DFT results

r²SCAN run on Bi₄Nb₁₀TcTeO₃₆ in P1, triclinic (remark: the magnetic order is undecided) finished: largest atomic moment = 1.55 μB, magnetisation = 0.05 T, lead of parallel spins over the best other order = -1 meV per magnetic atom
r²SCAN run on Ru7Nb3O20 in Pmmn finished: volume = 11 Å³ per atom
r²SCAN run on Li4Ir3Al5 in Imm2, (100) surface finished: surface energy = 1.4 J/m²
rev-vdW-DF2 run on tetradymite (Bi₂Te₂S) finished: magnetic moment = 0.0 μB per atom
r²SCAN run on WReBe4 in P63mc finished: magnetic moment = 0.0 μB per atom
r²SCAN+rVV10 run on Th₃Mg₄Sn₂As₈ in R3̄m, rhombohedral finished: density = 6.55 g/cm³, cohesive energy = 4.29 eV/atom, states at Fermi level = 0.096 per eV per atom
r²SCANh run on Cu₁₆B₁₆PoSe₁₆S₁₅ in P1, triclinic finished: density = 5.20 g/cm³
r²SCAN+U run on orthorhombic Sc₂Mo₃O₁₂ finished: shear modulus = 24 GPa, Young's modulus = 58 GPa
r²SCAN run on La₃Al₅SiO₁₄ in P3, trigonal finished: shear modulus = 47 GPa, Young's modulus = 124 GPa
r²SCAN run on NiAg₆Al₂ in I4/mmm, tetragonal finished: formation energy = -0.2 eV per atom
r²SCAN run on Ti₄Ta₂Sn₃C₄ in R3m, rhombohedral finished: magnetic moment = 0.0 μB per atom
r²SCAN run on Cr₃B₂ in Cmmm, orthorhombic, (131) surface, spin-paired calculation finished: work function = 4.3 eV
r²SCAN run on Ag₂ZnF₄ in Fd3̄m, cubic finished: volume = 15 Å³ per atom
r²SCAN+rVV10 run on Sr3PbSe4 in I4/mmm finished: volume = 30 Å³ per atom
vdW-DF-cx run on 1T-GeS₂ finished: magnetic moment = 0.0 μB per atom
r²SCAN run on AgCu4Pt3O8 in P2/m finished: computed band gap = 0.0 eV
r²SCAN run on Ca4Ag4BAs3S12 in R3 finished: computed band gap = 2.8 eV
r²SCAN run on Ti₃O in P6₂22, hexagonal, (112̄2) surface finished: work function = 3.4 eV
r²SCAN+U+rVV10 run on VF₄ in C2/c, monoclinic finished: density = 3.22 g/cm³, energy above competing phases = 20 meV/atom; vs lab value: VF4 (hexagonal): density 3150 kg/m³, or 3.15 g/cm³
r²SCAN run on Ca₂Sc₂O₅ in Pbam, orthorhombic finished: depth of the self-trapped hole's level = 1.47 eV, hole self-trapping energy = 0.47 eV
HSE06 run on SiTe in P21/c finished: computed band gap = 0.5 eV; vs lab value: SiTe (amorphous): optical gap 1.24 eV (mobility edge to mobility edge transition, pump-probe reflectivity)
r²SCAN+rVV10 run on Bi₂ZnCl₄ in R3̄c, rhombohedral finished: volume = 30 Å³ per atom
r²SCAN run on Co27Ag20Ge25Si in P-62m finished: volume = 15 Å³ per atom
r²SCAN run on CsThIr4Ge4 in P4/mmm finished: shear modulus = 44 GPa, Young's modulus = 108 GPa